DFT results

At the r²SCAN level, Cu diffusion along the Σ5 (001) twist grain boundary in fcc Ir (remark: this method missed its lab check) shows a migration energy of the substitutional copper–iridium vacancy complex along [310] of 1.09 eV, a migration energy of the substitutional copper–iridium vacancy complex along [-130] of 1.11 eV, an E_m(Cu_i) along [310], interstitial or interstitialcy of 1.23 eV and an E_m(Cu_i) along [-130], interstitial or interstitialcy of 1.23 eV.